Simulation summary

r2SCAN + spin-orbit coupling gives free holes in C12H8FeN10 (space group C2/m) a Seebeck coefficient S at T = 900 K and doping concentration 1e+18 cm⁻³ of 751 uV/K, a Seebeck coefficient S at T = 900 K and doping concentration 1e+19 cm⁻³ of 555 uV/K, a Seebeck coefficient S at T = 900 K and doping concentration 1e+20 cm⁻³ of 356 uV/K and a Seebeck coefficient S at T = 900 K and doping concentration 1e+21 cm⁻³ of 154 uV/K.
r2SCAN + spin-orbit coupling gives electrons in the conduction band of GaAl2Te3 (space group C2/m) a Seebeck coefficient S at T = 900 K and doping concentration 1e+18 cm⁻³ of -697 uV/K, a Seebeck coefficient S at T = 900 K and doping concentration 1e+19 cm⁻³ of -499 uV/K, a Seebeck coefficient S at T = 900 K and doping concentration 1e+20 cm⁻³ of -304 uV/K and a Seebeck coefficient S at T = 900 K and doping concentration 1e+21 cm⁻³ of -128 uV/K.
r2SCAN + spin-orbit coupling gives free holes in BaInTaO5 (space group C2/c) a Seebeck coefficient S at T = 900 K and doping concentration 1e+18 cm⁻³ of 793 uV/K, a Seebeck coefficient S at T = 900 K and doping concentration 1e+19 cm⁻³ of 595 uV/K, a Seebeck coefficient S at T = 900 K and doping concentration 1e+20 cm⁻³ of 396 uV/K and a Seebeck coefficient S at T = 900 K and doping concentration 1e+21 cm⁻³ of 198 uV/K.
r2SCAN + spin-orbit coupling gives free holes in Na4Ti5O12 (space group C2/m) a Seebeck coefficient S at T = 900 K and doping concentration 1e+18 cm⁻³ of 846 uV/K, a Seebeck coefficient S at T = 900 K and doping concentration 1e+19 cm⁻³ of 648 uV/K, a Seebeck coefficient S at T = 900 K and doping concentration 1e+20 cm⁻³ of 450 uV/K and a Seebeck coefficient S at T = 900 K and doping concentration 1e+21 cm⁻³ of 258 uV/K.
r2SCAN + spin-orbit coupling gives electrons in the conduction band of SrIrIn4 (space group Pmma) (remark: The undoped crystal's own electrons and holes change the coefficient by 10 μV/K or more up to 10²¹ per cm³ at 300 K, up to 10²¹ at 600 K and up to 10²¹ at 900 K, and the second set's often at heavier doping and lower temperature too. Those values, of which some even have their sign reversed, hang on the overlap, and on giving electrons and holes the same relaxation time. HSE06 gives these bands no gap) a Seebeck coefficient S at T = 900 K and doping concentration 1e+18 cm⁻³ of 6 uV/K, a Seebeck coefficient S at T = 900 K and doping concentration 1e+19 cm⁻³ of 6 uV/K, a Seebeck coefficient S at T = 900 K and doping concentration 1e+20 cm⁻³ of 6 uV/K and a Seebeck coefficient S at T = 900 K and doping concentration 1e+21 cm⁻³ of 8 uV/K.
HSE06 + spin-orbit coupling predicts that free holes in BaSc2(SeO3)4 (space group P-1) has a Seebeck coefficient S at T = 900 K and doping concentration 1e+18 cm⁻³ of 747 uV/K, a Seebeck coefficient S at T = 900 K and doping concentration 1e+19 cm⁻³ of 549 uV/K, a Seebeck coefficient S at T = 900 K and doping concentration 1e+20 cm⁻³ of 351 uV/K and a Seebeck coefficient S at T = 900 K and doping concentration 1e+21 cm⁻³ of 156 uV/K.
HSE06 + spin-orbit coupling gives holes in Sc2SiS (space group R-3m) a Seebeck coefficient S at T = 900 K and doping concentration 1e+18 cm⁻³ of -12 uV/K, a Seebeck coefficient S at T = 900 K and doping concentration 1e+19 cm⁻³ of -12 uV/K, a Seebeck coefficient S at T = 900 K and doping concentration 1e+20 cm⁻³ of -12 uV/K and a Seebeck coefficient S at T = 900 K and doping concentration 1e+21 cm⁻³ of -8 uV/K.
HSE06 + spin-orbit coupling predicts that free holes in Cd5(BO3)3F (space group Cm) (remark: The holes are so heavy that they may hop rather than move in bands, which the calculation assumes) has a Seebeck coefficient S at T = 900 K and doping concentration 1e+18 cm⁻³ of 852 uV/K, a Seebeck coefficient S at T = 900 K and doping concentration 1e+19 cm⁻³ of 654 uV/K, a Seebeck coefficient S at T = 900 K and doping concentration 1e+20 cm⁻³ of 455 uV/K and a Seebeck coefficient S at T = 900 K and doping concentration 1e+21 cm⁻³ of 257 uV/K.
r2SCAN + spin-orbit coupling predicts that free holes in pyrochlore Y2Ti2O7 (space group Fd-3m) has a Seebeck coefficient S at T = 900 K and doping concentration 1e+18 cm⁻³ of 808 uV/K, a Seebeck coefficient S at T = 900 K and doping concentration 1e+19 cm⁻³ of 610 uV/K, a Seebeck coefficient S at T = 900 K and doping concentration 1e+20 cm⁻³ of 412 uV/K and a Seebeck coefficient S at T = 900 K and doping concentration 1e+21 cm⁻³ of 212 uV/K.
r2SCAN + spin-orbit coupling gives electrons in Ba3SrSi8O8N8 (space group P1) a Seebeck coefficient S at T = 900 K and doping concentration 1e+18 cm⁻³ of -618 uV/K, a Seebeck coefficient S at T = 900 K and doping concentration 1e+19 cm⁻³ of -420 uV/K, a Seebeck coefficient S at T = 900 K and doping concentration 1e+20 cm⁻³ of -222 uV/K and a Seebeck coefficient S at T = 900 K and doping concentration 1e+21 cm⁻³ of -61 uV/K.
HSE06 + spin-orbit coupling gives electrons in the conduction band of Na14Cd2O9 (space group P-3) a Seebeck coefficient S at T = 900 K and doping concentration 1e+18 cm⁻³ of -510 uV/K, a Seebeck coefficient S at T = 900 K and doping concentration 1e+19 cm⁻³ of -314 uV/K and a Seebeck coefficient S at T = 900 K and doping concentration 1e+20 cm⁻³ of -138 uV/K.
HSE06 + spin-orbit coupling predicts that electrons in AgVTeO6 (space group P-31c) has a Seebeck coefficient S at T = 900 K and doping concentration 1e+18 cm⁻³ of -544 uV/K, a Seebeck coefficient S at T = 900 K and doping concentration 1e+19 cm⁻³ of -478 uV/K, a Seebeck coefficient S at T = 900 K and doping concentration 1e+20 cm⁻³ of -284 uV/K and a Seebeck coefficient S at T = 900 K and doping concentration 1e+21 cm⁻³ of -103 uV/K.
r2SCAN + spin-orbit coupling predicts that electrons in the conduction band of TaSb2 (space group C2/m) (remark: The undoped crystal's own electrons and holes change the coefficient by 10 μV/K or more up to 10²⁰ per cm³ at 300 K, up to 10²⁰ at 600 K and up to 10²¹ at 900 K, and the second set's often at heavier doping and lower temperature too. Those values hang on the overlap, and on giving electrons and holes the same relaxation time. HSE06 gives these bands no gap) has a Seebeck coefficient S at T = 900 K and doping concentration 1e+18 cm⁻³ of -26 uV/K, a Seebeck coefficient S at T = 900 K and doping concentration 1e+19 cm⁻³ of -27 uV/K, a Seebeck coefficient S at T = 900 K and doping concentration 1e+20 cm⁻³ of -34 uV/K and a Seebeck coefficient S at T = 900 K and doping concentration 1e+21 cm⁻³ of -55 uV/K.
HSE06 + spin-orbit coupling gives electrons in Zr2TiSnO8 (space group P2) a Seebeck coefficient S at T = 900 K and doping concentration 1e+18 cm⁻³ of -782 uV/K, a Seebeck coefficient S at T = 900 K and doping concentration 1e+19 cm⁻³ of -584 uV/K, a Seebeck coefficient S at T = 900 K and doping concentration 1e+20 cm⁻³ of -386 uV/K and a Seebeck coefficient S at T = 900 K and doping concentration 1e+21 cm⁻³ of -187 uV/K.
HSE06 + spin-orbit coupling gives electrons in Ba2Zn2O2TeSe (space group P3m1) a Seebeck coefficient S at T = 900 K and doping concentration 1e+18 cm⁻³ of -489 uV/K, a Seebeck coefficient S at T = 900 K and doping concentration 1e+19 cm⁻³ of -293 uV/K and a Seebeck coefficient S at T = 900 K and doping concentration 1e+20 cm⁻³ of -110 uV/K.
HSE06 + spin-orbit coupling gives electrons in the conduction band of Sn2GeF8 (space group C2/m) a Seebeck coefficient S at T = 900 K and doping concentration 1e+18 cm⁻³ of -760 uV/K, a Seebeck coefficient S at T = 900 K and doping concentration 1e+19 cm⁻³ of -562 uV/K, a Seebeck coefficient S at T = 900 K and doping concentration 1e+20 cm⁻³ of -364 uV/K and a Seebeck coefficient S at T = 900 K and doping concentration 1e+21 cm⁻³ of -170 uV/K.
r2SCAN + spin-orbit coupling gives holes in MgMoO4 (space group Cmcm) a Seebeck coefficient S at T = 900 K and doping concentration 1e+18 cm⁻³ of 739 uV/K, a Seebeck coefficient S at T = 900 K and doping concentration 1e+19 cm⁻³ of 540 uV/K, a Seebeck coefficient S at T = 900 K and doping concentration 1e+20 cm⁻³ of 345 uV/K and a Seebeck coefficient S at T = 900 K and doping concentration 1e+21 cm⁻³ of 167 uV/K.
HSE06 + spin-orbit coupling predicts that holes in La2Si3O9 (space group P63/m) has a Seebeck coefficient S at T = 900 K and doping concentration 1e+18 cm⁻³ of 790 uV/K, a Seebeck coefficient S at T = 900 K and doping concentration 1e+19 cm⁻³ of 592 uV/K, a Seebeck coefficient S at T = 900 K and doping concentration 1e+20 cm⁻³ of 394 uV/K and a Seebeck coefficient S at T = 900 K and doping concentration 1e+21 cm⁻³ of 194 uV/K.
r2SCAN + spin-orbit coupling gives free holes in perovskite HoScO3 a Seebeck coefficient S at T = 900 K and doping concentration 1e+18 cm⁻³ of 788 uV/K, a Seebeck coefficient S at T = 900 K and doping concentration 1e+19 cm⁻³ of 590 uV/K, a Seebeck coefficient S at T = 900 K and doping concentration 1e+20 cm⁻³ of 394 uV/K and a Seebeck coefficient S at T = 900 K and doping concentration 1e+21 cm⁻³ of 210 uV/K.
r2SCAN + spin-orbit coupling gives holes in K2Zn(NH2)4 (space group P-1) a Seebeck coefficient S at T = 900 K and doping concentration 1e+18 cm⁻³ of 761 uV/K, a Seebeck coefficient S at T = 900 K and doping concentration 1e+19 cm⁻³ of 563 uV/K, a Seebeck coefficient S at T = 900 K and doping concentration 1e+20 cm⁻³ of 365 uV/K and a Seebeck coefficient S at T = 900 K and doping concentration 1e+21 cm⁻³ of 170 uV/K.
r2SCAN + spin-orbit coupling gives electrons in the conduction band of ordered AlSb0.25As0.75 (space group P-43m) a Seebeck coefficient S at T = 900 K and doping concentration 1e+18 cm⁻³ of -446 uV/K, a Seebeck coefficient S at T = 900 K and doping concentration 1e+19 cm⁻³ of -260 uV/K and a Seebeck coefficient S at T = 900 K and doping concentration 1e+20 cm⁻³ of -108 uV/K.
r2SCAN + spin-orbit coupling predicts that free holes in cubic BAs has a Seebeck coefficient S at T = 900 K and doping concentration 1e+18 cm⁻³ of 610 uV/K, a Seebeck coefficient S at T = 900 K and doping concentration 1e+19 cm⁻³ of 414 uV/K, a Seebeck coefficient S at T = 900 K and doping concentration 1e+20 cm⁻³ of 229 uV/K and a Seebeck coefficient S at T = 900 K and doping concentration 1e+21 cm⁻³ of 88 uV/K.
HSE06 + spin-orbit coupling predicts that free holes in Ag5PTe2S4 (space group Amm2) has a Seebeck coefficient S at T = 900 K and doping concentration 1e+18 cm⁻³ of -29 uV/K, a Seebeck coefficient S at T = 900 K and doping concentration 1e+19 cm⁻³ of -19 uV/K, a Seebeck coefficient S at T = 900 K and doping concentration 1e+20 cm⁻³ of 74 uV/K and a Seebeck coefficient S at T = 900 K and doping concentration 1e+21 cm⁻³ of 69 uV/K.
HSE06 + spin-orbit coupling gives electrons in the conduction band of Cs2S3 (space group Cmc2_1) a Seebeck coefficient S at T = 900 K and doping concentration 1e+18 cm⁻³ of -624 uV/K, a Seebeck coefficient S at T = 900 K and doping concentration 1e+19 cm⁻³ of -426 uV/K, a Seebeck coefficient S at T = 900 K and doping concentration 1e+20 cm⁻³ of -234 uV/K and a Seebeck coefficient S at T = 900 K and doping concentration 1e+21 cm⁻³ of -75 uV/K.